DFT results

- gaseous CH3NHCCHC(CH3)NCH3: ωB97M-V//ωB97X-D3(BJ) (remark: not checked against measurements) adiabatic EA 1.33 eV
- gaseous Ru(CO)2(thf), name: dicarbonyl(tetrahydrofuran)ruthenium: ωB97M-V//ωB97X-D3(BJ) (remark: not checked against measurements) adiabatic EA 0.43 eV
- gaseous Ta(OEt)3, name: triethoxotantalum: ωB97M-V//ωB97X-D3(BJ) (remark: not checked against measurements; the ion is at best metastable) adiabatic EA -0.42 eV
- gaseous CrO2F2, name: difluorodioxochromium: B2GP-PLYP-D3(BJ)//ωB97X-D3(BJ) (remark: not checked against measurements; the double hybrid and the other functionals disagree; spin-contaminated) adiabatic EA 1.84 eV, anion VDE 1.88 eV